Calculated properties

compound	space group	theory	formation energy per atom [eV/atom]
trigonal ZrTi3In2N2	P3m1, trigonal	r2SCAN meta-GGA	-1.19